Calculated properties

1. Ba4Zn2BiSb3 in Cm, no. 8: hybrid DFT (HSE06) cell volume per atom 37.1 Å³/atom
2. Ru3PtPd2Si3 in Pm, no. 6: DFT (r2SCAN) electronic DOS in a window of about ±0.4 eV centered on the Fermi energy 0.642 states/eV per atom
3. Pb5SnTe6 in P2/m, no. 10, Te_{Pb}⁰ (site 2 of 3), vs. pure elements, 24 atoms/cell: DFT-PBEsol formation energy E_f 1.70 eV
4. MgCu2SiS2Se2 in Fmm2, no. 42, Sb_{Si}, 1/4 substitution: DFT-PBEsol substitution energy 2.06 eV
5. AgMnInTe3 in P1, no. 1: DFT (r2SCAN) largest atomic spin magnetic moment 4.461 μ_B
6. Lu2FeS4 in Fd-3m, Al substituting for Fe, 1 in 4: DFT-PBEsol electronic DOS in a window of about ±0.4 eV centered on the Fermi energy 0.403 states/eV per atom, spin polarisation in the vicinity of the Fermi level -92.52 %, total magnetization of the cell 11.17 μ_B, largest atomic spin magnetic moment 3.115 μ_B
7. WRu2Ir in Cmcm, no. 63: hybrid DFT (HSE06) electronic DOS in a window of about ±0.4 eV centered on the Fermi energy 0.396 states/eV per atom
8. Hf2Nb2CN2 in C2, no. 5: DFT (r2SCAN) a 6.341 angstrom, lattice constant b 8.952 angstrom, c 4.444 angstrom
9. Ti3PdNi3P4 in Pm, no. 6: DFT (r2SCAN) cell volume per atom 13.6 Å³/atom
10. Ge7SiC4 in P3m1, neutral Si-on-Ge antisite (site 3 of 7), 36-atom cell: BEEF-vdW electronic DOS in a window of about ±0.4 eV centered on the Fermi energy 0.179 states/eV per atom
11. Cu3Al4 in R-3m, no. 166, (11-20) surface, 5.6-Å-thick slab: hybrid DFT (HSE06) (remark: doubtful: it includes the strain energy of another functional's geometry) E_surf 1.14 J m-2
12. Y2Ru3Co in R-3m, no. 166, Hf_{Y}, with 25% hafnium: DFT (r2SCAN) a 5.252 angstrom, c 12.60 angstrom, average bond length at the dopant site (16 nearest neighbors) 3.071 angstrom, relative change in volume per atom -2.553 %
13. Sc5Ir4In in P4/mmm, no. 123, (110) surface, 8.8-Å-thick slab: vdW-DF3-opt1 workfunction 4.15 eV
14. Ag2ZnSiO4 in Pc, no. 7, Ni_{Si}, 1/4 substitution: DFT-PBEsol substitution energy 7.86 eV
15. Au6Cu2Ga in C2/m, no. 12, V_{Cu}⁰, 36-site supercell: hybrid DFT (HSE06) electronic DOS in a window of about ±0.4 eV centered on the Fermi energy 0.233 states/eV per atom
16. Ca2RhZn3 in P63/mmc, no. 194, (10-10) surface, 9.2-Å-thick slab: PBEsol+DMFT max. long-lived d moment (PM state) 0.031 μ_B, largest instantaneous d-shell magnetic moment 0.957 μ_B, quasiparticle mass enhancement 1.019
17. YGaSe2 in R-3m: BEEF-vdW (remark: doubtful: it includes the strain energy of another functional's geometry) enthalpy of formation -1.32 eV/atom
18. In2Sb4TeSe7 in Pm, no. 6: PET-MAD-S 1.6 (machine-learned potential) (remark: doubtful: it includes the strain energy of another functional's geometry) mixing enthalpy with respect to R-3m InSb2Te4 and R-3m InSb2Se4 -7.485 meV atom⁻¹
19. chalcopyrite copper gallium diselenide, Cr_{Cu}, 1/8 substitution: hybrid DFT (HSE06) calculated energy gap between occupied and unoccupied states 0.668 eV, total magnetization of the cell 5 μ_B, largest atomic spin magnetic moment 4.106 μ_B
20. CoGa2 in P21/m, no. 11, Al_{Ga} (11-fold site), 1/24 substitution: PET-OMAD-S (machine-learned potential) substitution energy -0.31 eV
21. La3As2S in P-3m1, no. 164, (10-10) surface, 11.1-Å-thick slab: r2SCAN+SOC (remark: doubtful: it includes the strain energy of another functional's geometry) E_surf 1.59 J m-2
22. HfCoSi in Pnma, no. 62, Co_{i}⁰, vs. pure elements, 24 atoms/cell: DFT-PBEsol formation energy E_f 2.34 eV
23. PbSnPo2 in R-3m, no. 166, (11-20) surface, 9.2-Å-thick slab: optB86b-vdW ionisation energy 4.56 eV
24. Mg2AgAlS4 in I-42m, no. 121, (100) surface, 14.2-Å-thick slab: hybrid DFT (HSE06) calculated smallest valence-to-conduction band gap at the same k-point 2.634 eV